Simulation summary

When the band of the O-H stretch of OH bonded to Hf (the higher in wavenumber of 2 such; one mode per cell) at the reacting site after the step Hf-O-H* + SiH(NMe2)3 → Hf-O-SiH(NMe2)2* + HNMe2 (earlier: HfCl4 binds at O-H and loses Cl as HCl, then H2O replaces the grafted group's Cl with OH, releasing HCl (three times)) on α-cristobalite SiO2(101) surface with 4.9 single silanol groups per nm² (supercell cross-section 1.6 nm²) is calculated with DFT (PBEsol) (remark: the product may have lower forms), the d_avg of the bonds involved in the stretching mode is 0.967 angstrom.